Simulation summary

compound & symmetry & system & functional & remark & result \\
\hline
CoPtGe2 & No. 11 & - & HSE06 & - & density of states within about 0.4 eV of the Fermi level 0.143 states/eV per atom \\
RbCu2VS4 & Ama2 & P substituting for S (next to 2 Cu and 1 V), 1 in 16 & M08-HX & doubtful: the result may have an error that comes from the set-up or the analysis & largest spin moment on one atom 0.343 μB \\
GaSbSeTe2 & No. 8 & - & rev-vdW-DF2 & doubtful: a reported test of magnetic order or of stability may not show what is said of it & density 5.720 g/cm³ \\
In2Te & P-3m1 & (0001) surface, 22.1 Å film & r2SCAN & - & mean distance to the nearest neighbour 3.137 Å; distance between the film's outermost nuclei 20.12 Å; shortest distance between two atoms 3.125 Å \\
YGe & No. 141 & (001) surface, 16.0 Å film & LDA & doubtful: it includes the strain energy of another functional's geometry & surface energy 1.10 J/m² \\
YScPd4Sn2 & R-3m & - & r2SCAN & - & lattice constant a 4.656 Å; lattice constant c 23.64 Å \\
HfTaS2Se2 & Cm & - & r2SCAN+D3(BJ) & - & lattice constant a 13.68 Å; lattice constant b 3.547 Å; lattice constant c 12.31 Å; density 7.268 g/cm³; mean distance to the nearest neighbour 2.529 Å; β of the conventional cell 117.1 ° \\
LaMn6Sn4Ge2 & No. 191 & - & PBEsol & - & lattice constant a 5.320 Å; lattice constant c 8.663 Å; density 8.514 g/cm³; mean distance to the nearest neighbour 2.649 Å; shortest distance between two atoms 2.549 Å \\